DFT results

Ba$_{5}$Co$_{5}$O$_{14}$ [No. 164] | r²SCAN+rVV10 | density 6.21 g/cm^3 | energy above the lowest-energy combination of other phases -2 meV/atom | atomisation energy per atom 5.30 eV/atom
MnPt$_{2}$ [No. 141] | r²SCAN | density 16.51 g/cm^3 | energy above the lowest-energy combination of other phases 1 meV/atom | atomisation energy per atom 5.46 eV/atom | N(E$_{F}$) 0.35 per eV per atom
Mg$_{2}$IrSi [No. 194] | LDA | density 6.96 g/cm^3 | energy above the lowest-energy combination of other phases -73 meV/atom | N(E$_{F}$) 0.20 per eV per atom
Co$_{2}$Sn$_{13}$ [No. 2] | r²SCAN | density 7.11 g/cm^3 | energy above the lowest-energy combination of other phases 126 meV/atom | atomisation energy per atom 3.33 eV/atom | N(E$_{F}$) 0.35 per eV per atom